CuPt-ordered GaAs$_{0.5}$Sb$_{0.5}$ (#160); PET-OMAD-S (machine-learned potential); volume: 25.6 Å³ per atom